ScHf5 [P-62m] / r2SCAN / rigidity modulus 61.2 GPa / modulus of elasticity 153 GPa / Poisson's ratio ν 0.25 / ρ_calc 11.5 g/cm^3 / bulk modulus 100 GPa / Ranganathan–Ostoja-Starzewski anisotropy index 0.00
trigonal TlRaIO6 [P312] / r2SCAN / electron occupation of the 6s subshell per thallium atom 0.8 / centre of gravity of the occupied Tl 6s states with respect to the top of the valence band -5.34 eV / electron occupation of the 6p subshell per thallium atom 0.7 / centre of gravity of the occupied Tl 6p states with respect to the top of the valence band -3.19 eV / electron occupation of the 5p subshell per iodine atom 1.5 / centre of gravity of the occupied I 5p states with respect to the top of the valence band -5.58 eV
triclinic C14H14Cu2I2N4 [P-1] / r2SCAN+rVV10 / electron effective mass parallel to the layers 2.3 m₀ / m*_DOS (electrons) 4.2 m₀ / effective density of states for electrons at room temperature 2.1e+20 cm⁻³ / ΔE to next CB 0.38 eV / mh 9.3 m₀ / hole effective mass parallel to the layers 6.9 m₀
monoclinic LiBa2ReN4 [P2_1/m] / r2SCAN / mean atoms-in-molecules (AIM) basin volume for Li 3.4 Å3 / mean atoms-in-molecules (AIM) basin volume for Ba 25.0 Å3 / mean atoms-in-molecules (AIM) basin volume for Re 12.5 Å3 / mean atoms-in-molecules (AIM) basin volume for N 18.1 Å3
cubic Ra2EuSbO6 [Fm-3m] / r2SCAN / m*_DOS (electrons) 3.1 m₀ / effective density of states for electrons at room temperature 1.4e+20 cm⁻³ / E(next same-spin CB) − E(lowest CB) 4.16 eV / energy of the opposite-spin conduction band minimum above the CBM 3.67 eV / mh 2.1 m₀ / density-of-states mass md* for holes 3.5 m₀
monoclinic Tl2BaSn2S4 [C2/m] / HSE06 / calculated Eg^dir 0.85 eV / calculated SOC-corrected band gap 0.70 eV / calculated smallest same-k valence-to-conduction gap with SOC 0.73 eV
cubic HfMn [Fd-3m] / r2SCAN / magnetic moment 0.01 μB/atom
BaSrMgAsP [Cmc21] / r2SCAN+rVV10 / rigidity modulus 28.0 GPa / modulus of elasticity 69.3 GPa / Poisson's ratio ν 0.24 / ρ_calc 4.03 g/cm^3 / bulk modulus 43.1 GPa / Ranganathan–Ostoja-Starzewski anisotropy index 0.42
orthorhombic Y2Ag [Pnma] / r2SCAN / calculated bandgap 0.00 eV
tetragonal ZrNiIrGa [I-4m2] / r2SCAN / cell volume per atom 15.0 Å3/atom
trigonal Rh2PtGa2 [P-3m1] / r2SCAN / plasma energy 6.20 eV / root-mean-square Fermi velocity 7.31 ×10⁵ m/s / ρλ 9.66 ×10⁻¹⁶ Ω m² / minimum unscreened plasma frequency 5.71 eV / ħω_p (max) 6.43 eV / resistivity–mean free path product along the best axis 8.99 ×10⁻¹⁶ Ω m²
orthorhombic Y2NiIrIn4 [Amm2] / r2SCAN / DOS at EF with SOC 0.54 per eV per atom